Simulation summary

With LDA, we obtain for a neutral Ca vacancy in AsCaMg2P in P3m1 (45-atom host supercell) (remark: doubtful: the moment doesn't fit the electron count, so bands are partly filled on this k-mesh) a total magnetization of the cell of 1.197 Bohr magnetons and a largest atomic spin magnetic moment of 0.139 Bohr magnetons. Calculations on a neutral Ni vacancy (site 1 of 5) in AsMnNi14 in P4/mmm (32-atom host supercell) with r²SCAN (remark: doubtful) yield a total magnetization of the cell of 24.25 Bohr magnetons.